Compound & System & Method & Remark & Result \\
\hline
a bilayer of MoSiGeN4 (N-Si-N-Mo-N-Ge-N from the bottom) on MoSi2N4 midway between AbBcBbA BcCaCcB and AbBcBbA CaAbAaC stacking & sites lettered from the bottom, anions in capitals, strained to a common lattice & optB86b-vdW & not checked against measurements & total energy relative to AbBcBbA BcCaCcB stacking 12.43 meV per unit cell; interlayer distance between facing atomic planes 3.068 Å; ΔV (top vacuum − bottom vacuum) -569.4 mV \\
bilayer of WSiGeN4 (N-Si-N-W-N-Ge-N from the bottom) on WSi2N4 midway between AbBcBbA BcCaCcB and AbBcBbA CaAbAaC stacking & sites lettered from the bottom, anions in capitals, strained to a common lattice & r2SCAN+rVV10 & not checked against measurements & total energy relative to AbBcBbA BcCaCcB stacking 13.57 meV per unit cell; interlayer distance between facing atomic planes 3.083 Å; ΔV (top vacuum − bottom vacuum) -555.1 mV \\
a parallel bilayer of WGe2N4 midway between AbBcBbA BcCaCcB and AbBcBbA CaAbAaC stacking & sites lettered from the bottom, anions in capitals & r2SCAN+rVV10 & not checked against measurements & total energy relative to AbBcBbA BcCaCcB stacking 18.04 meV per unit cell; interlayer distance between facing atomic planes 2.939 Å \\